Calculated properties

Task: estimate the PBEsol result for an individual Cu ad-atom on Cu(100) whose topmost layer has one in four atoms replaced by Ru (remark: not checked against measurements; the added element's arrangement is assumed).
Answer: lowest-barrier direction's hop activation energy 0.625 eV and E_exch, barrier for swapping with a top-layer atom 0.812 eV